Computed values

Calculations on KFe2VCl8 (P-1) with r2SCAN+U+rVV10 shifted to the HSE06 gap yield a refractive index at 589 nm (at 39° from a) of 1.84, a refractive index at 589 nm (at 36° from c) of 1.87 and a refractive index at 589 nm (at 36° from b) of 1.94.
With r2SCAN+U+rVV10 shifted to the HSE06 gap, we obtain for TlNpVBr6 (P-31c) a refractive index at 589 nm (across c) of 1.92 and a refractive index at 589 nm (along c) of 1.89.
With r2SCAN shifted to the HSE06 gap + SOC, we obtain for Cs3Ca2I2Br5 (I4/mmm) a refractive index at 589 nm (across c) of 1.78 and a refractive index at 589 nm (along c) of 1.80.
With r2SCAN+rVV10 shifted to the HSE06 gap, we obtain for Cs3Sb2Br3Cl6 (P-3m1) a refractive index at 589 nm (across c) of 2.21 and a refractive index at 589 nm (along c) of 2.22.
With r2SCAN shifted to the HSE06 gap, we obtain for KScS4 (P4/nbm) a refractive index at 589 nm (across c) of 2.83 and a refractive index at 589 nm (along c) of 2.28.
With r2SCAN shifted to the HSE06 gap, we obtain for La2YAgS5 (Cmc2_1) a refractive index at 589 nm (along a) of 2.91, a refractive index at 589 nm (along b) of 2.95 and a refractive index at 589 nm (along c) of 2.90.
With r2SCAN shifted to the HSE06 gap + SOC, we obtain for PbYInCl6 (P-31c) a refractive index at 589 nm (across c) of 2.01 and a refractive index at 589 nm (along c) of 1.95.
With r2SCAN+rVV10 shifted to the HSE06 gap, we obtain for RbAg2ThCl8 (P-1) a refractive index at 589 nm (at 14° from a) of 0.82, a refractive index at 589 nm (at 51° from c) of 1.83 and a refractive index at 589 nm (at 29° from b) of 1.83.
Calculations on Ag3BiCl7 (Cm) with r2SCAN+rVV10 shifted to the HSE06 gap yield a refractive index at 589 nm (at 5° from c) of 1.79, a refractive index at 589 nm (along b) of 1.84 and a refractive index at 589 nm (nearly perpendicular to the bc plane) of 2.07.
Calculations on Na3P11 (Pbcn) with r2SCAN shifted to the HSE06 gap yield a refractive index at 589 nm (along a) of 2.66, a refractive index at 589 nm (along b) of 2.88 and a refractive index at 589 nm (along c) of 2.87.
Calculations on ordered Cs0.75K0.25I (Cmmm) with r2SCAN shifted to the HSE06 gap + SOC yield a refractive index at 589 nm (along a) of 1.75, a refractive index at 589 nm (along b) of 1.74 and a refractive index at 589 nm (along c) of 1.74.
With r2SCAN+rVV10 shifted to the HSE06 gap, we obtain for As2P (C2/m) a refractive index at 589 nm (at 14° from c) of 3.59, a refractive index at 589 nm (along b) of 3.81 and a refractive index at 589 nm (at 42° from a) of 4.15.
Calculations on Li2PbCeCl8 (P-1) with r2SCAN+rVV10 shifted to the HSE06 gap yield a refractive index at 589 nm (at 31° from b) of 1.88, a refractive index at 589 nm (at 29° from a) of 2.02 and a refractive index at 589 nm (at 8° from c) of 2.12.
Calculations on Fe9O10 (P-1) with r2SCAN+U shifted to the HSE06 gap yield a refractive index at 589 nm (at 29° from a) of 1.96, a refractive index at 589 nm (at 34° from b) of 2.31 and a refractive index at 589 nm (at 48° from c) of 2.59.
With r2SCAN shifted to the HSE06 gap, we obtain for Ag2Mg3(AsO4)3 (C2/c) a refractive index at 589 nm (at 11° from c) of 1.81, a refractive index at 589 nm (at 11° from a) of 1.94 and a refractive index at 589 nm (along b) of 2.05.
With r2SCAN+rVV10 shifted to the HSE06 gap, we obtain for PaOTeBr (R3m) a refractive index at 589 nm (across c) of 3.26 and a refractive index at 589 nm (along c) of 3.76.
Calculations on Li2AgPtCl8 (P-1) with r2SCAN shifted to the HSE06 gap yield a refractive index at 589 nm (at 49° from b) of 0.00, a refractive index at 589 nm (at 40° from a) of 2.06 and a refractive index at 589 nm (at 26° from c) of 2.42.
With r2SCAN+rVV10 shifted to the HSE06 gap, we obtain for K2P2S6 (Immm) a refractive index at 589 nm (along a) of 2.30, a refractive index at 589 nm (along b) of 2.05 and a refractive index at 589 nm (along c) of 2.27.
With r2SCAN+U+rVV10 shifted to the HSE06 gap, we obtain for K2MnBr2Cl2 (Immm) a refractive index at 589 nm (along a) of 1.77, a refractive index at 589 nm (along b) of 1.75 and a refractive index at 589 nm (along c) of 1.74.
With r2SCAN+rVV10 shifted to the HSE06 gap, we obtain for C2H8Cl6CuNZr (P2_1/c) a refractive index at 589 nm (perpendicular to the bc plane) of 1.81, a refractive index at 589 nm (along b) of 1.82 and a refractive index at 589 nm (along c) of 1.96.
Calculations on TiTa2O6 (C2/m) with r2SCAN+U shifted to the HSE06 gap yield a refractive index at 589 nm (at 48° from a) of 2.20, a refractive index at 589 nm (along b) of 2.16 and a refractive index at 589 nm (at 24° from c) of 2.44.
With r2SCAN shifted to the HSE06 gap, we obtain for NbVCo2Si2 (Pm) a refractive index at 589 nm (nearly perpendicular to the ab plane) of 5.78, a refractive index at 589 nm (at 7° from a) of 5.87 and a refractive index at 589 nm (along b) of 5.90.
Calculations on K3AgCo2Br8 (P-3m1) with r2SCAN+U+rVV10 shifted to the HSE06 gap yield a refractive index at 589 nm (across c) of 1.81 and a refractive index at 589 nm (along c) of 1.85.
Calculations on RbLaPdO3 (C2/m) with r2SCAN shifted to the HSE06 gap yield a refractive index at 589 nm (at 3° from c) of 2.02, a refractive index at 589 nm (nearly perpendicular to the bc plane) of 2.29 and a refractive index at 589 nm (along b) of 2.39.
Calculations on AmO2(IO3)2 (P2_1/c) with r2SCAN+rVV10 shifted to the HSE06 gap yield a refractive index at 589 nm (at 56° from a) of 2.06, a refractive index at 589 nm (at 28° from c) of 2.23 and a refractive index at 589 nm (along b) of 2.25.
With r2SCAN shifted to the HSE06 gap, we obtain for Cu2BeSnSe4 (I-4) a refractive index at 589 nm (across c) of 4.09 and a refractive index at 589 nm (along c) of 4.06.
Calculations on KHgInCl6 (P-31c) with r2SCAN+rVV10 shifted to the HSE06 gap yield a refractive index at 589 nm (across c) of 1.81 and a refractive index at 589 nm (along c) of 1.79.
Calculations on NaAgFeBr5 (C2/c) with r2SCAN+U+rVV10 shifted to the HSE06 gap yield a refractive index at 589 nm (at 14° from c) of 2.01, a refractive index at 589 nm (at 41° from b) of 2.06 and a refractive index at 589 nm (at 40° from a) of 2.10.
Calculations on LuBiO4 (P2_1/c) with r2SCAN shifted to the HSE06 gap yield a refractive index at 589 nm (at 36° from c) of 2.42, a refractive index at 589 nm (along b) of 2.47 and a refractive index at 589 nm (at 43° from a) of 2.53.
With r2SCAN+rVV10 shifted to the HSE06 gap, we obtain for C7H6N4NiS2 (P2_1/c) a refractive index at 589 nm (nearly perpendicular to the bc plane) of 1.77, a refractive index at 589 nm (at 4° from c) of 1.85 and a refractive index at 589 nm (along b) of 2.03.
With r2SCAN+U shifted to the HSE06 gap, we obtain for ZnCr3O(PO4)3 (P2_1/m) a refractive index at 589 nm (nearly perpendicular to the ab plane) of 1.80, a refractive index at 589 nm (at 5° from a) of 1.83 and a refractive index at 589 nm (along b) of 1.85.
Calculations on Sr5Ca3Mn7TiO24 (Cm) with r2SCAN+U shifted to the HSE06 gap yield a refractive index at 589 nm (along b) of 2.88, a refractive index at 589 nm (at 16° from c) of 2.91 and a refractive index at 589 nm (at 16° from a) of 2.91.